Compound & Space group & Case & lab value & Functional & Remark & Result \\
\hline
Ga$_8$LaNa(010) surface & C2/m & slab thickness = 8.9 Å & - & PBE & - & specific surface energy 0.6 J m⁻² \\
GaBSb$_2$ & R3m & neutral Sb antisite on the Ga site (Sb$_\text{Ga}$), simulation box of 28 atoms & - & r2SCAN & - & average displacement of first-nearest-neighbor atoms away from the defect site 0.266 Å; largest host-atom relaxation distance 0.738 Å \\
Se & C2 & - & Se (P3121): shear modulus = 9 GPa; Se (amorphous): Young's modulus = 9.86 GPa (ultrasonic sound velocity), Poisson's ratio = 0.329 (glass) & MACE-MPA-0+D3(BJ) (machine-learned potential) & - & modulus of rigidity (Hill average) 7.23 GPa; E$_{Hill}$ 19.41 GPa; Poisson's ratio ν$_H$ in the Hill approximation 0.343 \\
InGaSbBi & R3m & - & - & LDA & - & formation energy 0.0 eV atom⁻¹ \\
B$_2$PN & P$\bar{4}$m2 & S on the P site (S$_\text{P}$), 12.5% S-doped & - & PBE & - & calculated widest DOS gap near the Fermi level E$_F$ 0.540 eV; calculated energy gap between occupied and unoccupied states 0.000 eV \\
V2STe2 & P-6m2 & (11-20) surface, 3.8 Å film & - & MACE-MPA-0 (machine-learned potential) & - & specific surface energy 0.5 J m⁻² \\
GeSi$_4$ & C2/m & neutral Si monovacancy (V$_\text{Si}$) (site 2 of 4), simulation box of 30 atoms & - & PBE & doubtful & total spin magnetic moment of the cell 0.371 μ_B; maximum local spin moment 0.056 μ_B \\
zirconium titanate & I4$_1$md & - & - & MACE-MPA-0 (machine-learned potential) & - & average volume per atom 12 Å³/atom \\